First-principles data

RPBE predicts that a near-interface N dangling bond back-bonded to two Si for Si$_3$N$_4$ on polar Al$_{0.25}$Ga$_{0.75}$N faces (4.8 Å into the amorphous Si3N4 from interface 2, the N face, (000-1), of Al0.25Ga0.75N against Si3N4, total charge 0, reaction: N-H + H′2 → N-H′ + HH′) (remark: one path at one site in one model; not checked against measurements) has a reaction energy, ΔE of 0.00 eV.
LC-ωPBE gives a Ga dangling bond (back-bonds to two As and one O) near Al$_2$O$_3$ on In$_{0.5}$Ga$_{0.5}$As(001) with a cation-terminated surface (0.5 Å into the In0.5Ga0.5As from interface 1, the upper cation-terminated (001) face of In0.5Ga0.5As against Al2O3, total charge 0, reaction: among the atoms of Ga• + NH3, a step that breaks N-H and forms Ga-H and Al-O) (remark: one path at one site in one model; an end point may not be fully relaxed; the path dips below its end; the products have a lower arrangement; not checked against measurements) a reaction energy, ΔE of 1.30 eV.